Computed values

amorphous HfO2 with 6.7 OH per nm², reaction [C3H3N2]H* + Hf(NMe2)4 → [C3H3N2]Hf(NMe2)3* + HNMe2 (Hf(NMe2)4 = tetrakis(dimethylamido)hafnium) at a full inhibitor layer of imidazole (bound by imidazole + OH* → C3H3N2* + H2O; 3.3 per nm²), 1.19 nm² cell, gas at 10 Pa / transition-state theory on ωB97M-V//r2SCAN+rVV10 (remark: not checked against measurements; one patch of a glass that a learned potential made; with estimated vibrations) / log10 of the net rate per site in s⁻¹, ignoring competing reactions (150 °C): 4.1 / log10 of the net rate per site in s⁻¹, ignoring competing reactions (250 °C): 4.0 / log10 of the net rate per site in s⁻¹, ignoring competing reactions (350 °C): 3.4
bare Cu(100) slab, reaction [C4H9S]* + HfCl4 → Cl* + [C4H9S]HfCl3 at a full inhibitor layer of butanethiol (bound by BuSH → C4H9S* + ½ H2; 5.9 per nm²), lateral cell area 1.01 nm², under 10 Pa of gas / transition-state theory on optB88-vdW//r2SCAN+rVV10 (remark: not checked against measurements; a higher saddle may lie on the way; from a constrained structure, not a true saddle; the true top may be higher; with estimated vibrations) / log10 of the net rate per site in s⁻¹, ignoring competing reactions (150 °C): -24.1 / log10 of the net rate per site in s⁻¹, ignoring competing reactions (250 °C): -19.4 / log10 of the net rate per site in s⁻¹, ignoring competing reactions (350 °C): -16.2
bare W(110), reaction [C4H9S]* + HfCp(NMe2)3 → NMe2* + [C4H9S]Hf(C5H5)(NMe2)2 (HfCp(NMe2)3 = (cyclopentadienyl)tris(dimethylamido)hafnium) at a full inhibitor layer of butanethiol (bound by BuSH → C4H9S* + ½ H2; 6.1 per nm²), less one molecule per cell,, 1.48 nm² cell, gas at 10 Pa / transition-state theory on r2SCAN+rVV10 (remark: not checked against measurements; from a constrained structure, not a true saddle; the final products' energy is unknown; the reference layer relaxed to a lower form; with estimated vibrations) / log10 of the net rate per site in s⁻¹, ignoring competing reactions (150 °C): -88.4 / log10 of the net rate per site in s⁻¹, ignoring competing reactions (250 °C): -72.9 / log10 of the net rate per site in s⁻¹, ignoring competing reactions (350 °C): -62.3
native oxide of Co metal (wurtzite CoO(0001) model, 5.7 bridging OH groups per nm²), reaction MoCl5 → MoCl4* + Cl* at a full inhibitor layer of butanethiol (bound by BuSH + OH* → C4H9S* + H2O; 5.7 per nm²), lateral cell area 1.40 nm², under 10 Pa of gas / transition-state theory on HSE06-D3(BJ)//r2SCAN+rVV10 (remark: not checked against measurements; a higher saddle may lie on the way; a surface atom is drawn up, over an unknown barrier; from a constrained structure, not a true saddle; its electronic state is in doubt; other bonds change too; the inhibitors move aside, over an unknown barrier; the product can fall back, so it assumes a further step that takes 1 s; the top is only an upper limit; the top may be a constrained point on the way into the layer; with estimated vibrations) / log10 of the net rate per site in s⁻¹, ignoring competing reactions (250 °C): -18.8 / log10 of the net rate per site in s⁻¹, ignoring competing reactions (550 °C): -12.1
pristine TiN(100), reaction [C7H8N]* + Ru(EtCp)2 → EtCp* + [C7H8N]Ru(EtCp) (Ru(EtCp)2 = bis(ethylcyclopentadienyl)ruthenium) at a full inhibitor layer of p-toluidine (bound by toluidine → C7H8N* + ½ H2; 5.6 per nm²), less one molecule per cell,, lateral cell area 1.78 nm², under 10 Pa of gas / transition-state theory on r2SCAN+rVV10 (remark: not checked against measurements; a surface atom is drawn up, over an unknown barrier; an inhibitor lifts off the surface, over an unknown barrier; from a constrained structure, not a true saddle; its electronic state is in doubt; the final products' energy is unknown; with estimated vibrations) / log10 of the net rate per site in s⁻¹, ignoring competing reactions (150 °C): -77.5 / log10 of the net rate per site in s⁻¹, ignoring competing reactions (250 °C): -62.9 / log10 of the net rate per site in s⁻¹, ignoring competing reactions (350 °C): -52.9
bare Ru(0001), reaction Ru(tmm)(CO)3 → C7H5O3Ru* + H* (by C-H scission; Ru(tmm)(CO)3 = tricarbonyl(trimethylenemethane)ruthenium) at a full inhibitor layer of butylsilane (bound by SiH3(nBu) → SiC4H10* + H2; 6.3 per nm²), 1.57 nm² cell, gas at 10 Pa / transition-state theory on rev-vdW-DF2//r2SCAN+rVV10 (remark: not checked against measurements; a surface atom is drawn up, over an unknown barrier; from a constrained structure, not a true saddle; the final products' energy is unknown; the reference layer relaxed to a lower form; with estimated vibrations) / log10 of the net rate per site in s⁻¹, ignoring competing reactions (150 °C): -97.9 / log10 of the net rate per site in s⁻¹, ignoring competing reactions (250 °C): -79.5 / log10 of the net rate per site in s⁻¹, ignoring competing reactions (350 °C): -66.9
model Ru native oxide: disordered RuO₂ overlayer on Ru(0001), 3.8 OH per nm², reaction O-H* + Hf(NMe2)4 → O-Hf(NMe2)3* + HNMe2 (Hf(NMe2)4 = tetrakis(dimethylamido)hafnium) at a full inhibitor layer of bis(dimethylamino)dimethylsilane (bound by SiMe2(NMe2)2 + H* → SiC4H12N* + C2H7N; 1.9 per nm²), lateral cell area 1.57 nm², under 10 Pa of gas / transition-state theory on rev-vdW-DF2//r2SCAN+rVV10 (remark: not checked against measurements; from a constrained structure, not a true saddle; its electronic state is in doubt; one patch of a glass that a learned potential made; the top may be a constrained point on the way into the layer; with estimated vibrations) / log10 of the net rate per site in s⁻¹, ignoring competing reactions (150 °C): -9.5 / log10 of the net rate per site in s⁻¹, ignoring competing reactions (250 °C): -8.7 / log10 of the net rate per site in s⁻¹, ignoring competing reactions (350 °C): -8.2
amorphous WO₃ with an OH density of 4.1 nm⁻², as a model of native W oxide, reaction O-H* + HfCl4 → O-HfCl3* + HCl at a full inhibitor layer of trimethoxy(propyl)silane (bound by Si(nPr)(OMe)3 + H* → SiC5H13O2* + CH4O; 2.0 per nm²), lateral cell area 1.46 nm², under 10 Pa of gas / transition-state theory on optB88-vdW//r2SCAN+rVV10 (remark: not checked against measurements; a higher saddle may lie on the way; an unconfirmed saddle; one patch of a glass that a learned potential made; with estimated vibrations) / log10 of the net rate per site in s⁻¹, ignoring competing reactions (150 °C): -5.1 / log10 of the net rate per site in s⁻¹, ignoring competing reactions (250 °C): -4.2 / log10 of the net rate per site in s⁻¹, ignoring competing reactions (350 °C): -3.6